Computed values

rock-salt YAs in Fm-3m was studied in GGA-PBEsol, where its Hill-averaged Poisson ratio equals 0.232, its isotropic aggregate VP equals 5.200 km/s, its shear sound speed (polycrystalline) equals 3.071 km/s and its Debye temperature from elastic constants equals 352.4 K.
the W-Ag compound W3Ag in P2/m was studied in GGA-PBE, where its Hill-averaged Poisson ratio equals 0.360, its isotropic aggregate VP equals 4.474 km/s, its shear sound speed (polycrystalline) equals 2.092 km/s and its Debye temperature from elastic constants equals 275.7 K.
CsCl-type LiAg in Pm-3m was studied in r²SCAN, where its Hill-averaged Poisson ratio equals 0.372.
Measurements on SrZrO3 (Pnma) find a Poisson's ratio of 0.25. Within GGA-PBE, cubic SrZrO3 is found to have a Hill-averaged Poisson ratio of 0.255, an isotropic aggregate VP of 7.245 km/s, a shear sound speed (polycrystalline) of 4.152 km/s and a Debye temperature from elastic constants of 562.9 K.